Simulation summary

At the r2SCAN+rVV10 level, the removal of one surface atom as RuCl4(g) on Cl/Ru(10-10) with 8.7 Cl atoms nm⁻² adsorbed on the originally clean surface (0.92 nm² cell) (remark: not checked against measurements; an upper bound; its electronic state is in doubt; r2SCAN+rVV10's magnetism here may be an artefact) shows a removal energy (at the easiest site found, with any ligands taken from the surface) of 9.32 eV.
According to rev-vdW-DF2//r2SCAN+rVV10, the removal of one surface atom as SiBr(g) on Br/Si(111), coverage 3.9 Br nm⁻², adsorbed on the clean 2×2 adatom/rest-atom reconstruction (1.53 nm² cell) (remark: not checked against measurements; an upper bound) has a removal energy (at the easiest site found, with any ligands taken from the surface) of 4.39 eV.
At the RPBE//r2SCAN+rVV10 level, the removal of one surface atom as H2O(g) on hydroxylated MgO (111) facet (initially 13.1 bridging OH/nm²) at a surface uptake of 6.6 HCl/nm² (0.92 nm² cell) (remark: not checked against measurements; a rebuilt layer, which a real surface needn't reach; an upper bound) shows a removal energy (at the easiest site found, with any ligands taken from the surface) of 1.10 eV.
According to HSE06//r2SCAN+rVV10, the removal of one surface atom as SrBr2(g) on tetragonal SrTiO3(001) (TiO2 termination), clean at the outset, after O→Br exchange of 2.5 O per nm² with 2 Br per O removed (1.21 nm² cell) (remark: not checked against measurements; a rebuilt layer, which a real surface needn't reach; an upper bound) has a removal energy (at the easiest site found, with any ligands taken from the surface) of 2.86 eV.
According to rev-vdW-DF2//r2SCAN+rVV10, the removal of one surface atom as NiO(g) on initially bare NiSi(010) surface (Pnma, shortest axis b) at an adsorbed O coverage of 10.6 nm⁻² (1.13 nm² cell) (remark: not checked against measurements; a rebuilt layer, which a real surface needn't reach; an upper bound; the starting surface has a lower form) has a removal energy (at the easiest site found, with any ligands taken from the surface) of 7.98 eV.
According to rev-vdW-DF2//r2SCAN+rVV10, the removal of one surface atom as NH3(g) on AlN(0001), with NH2 on three in four of the top Al atoms and NH3 on the rest, after adsorbing 8.0 HCl per nm² (1.00 nm² cell) (remark: not checked against measurements; an upper bound; the polar slab has an unscreened field) has a removal energy (at the easiest site found, with any ligands taken from the surface) of 1.56 eV.
At the HSE06//r2SCAN+rVV10 level, the removal of one surface atom as GeH2(g) on Si0.5Ge0.5(100) p(2×2) buckled-dimer surface with 8.2 H atoms nm⁻² adsorbed on the initially clean surface (1.23 nm² cell) (remark: not checked against measurements; a rebuilt layer, which a real surface needn't reach; an upper bound; one random arrangement of the alloy) shows a removal energy (at the easiest site found, with any ligands taken from the surface) of 3.87 eV.
According to rev-vdW-DF2//r2SCAN+rVV10, the removal of one surface atom as NH3(g) on initially bare NbN(100), after adsorbing 5.2 H per nm² (0.78 nm² cell) (remark: not checked against measurements; a rebuilt layer, which a real surface needn't reach; an upper bound) has a removal energy (at the easiest site found, with any ligands taken from the surface) of 1.45 eV.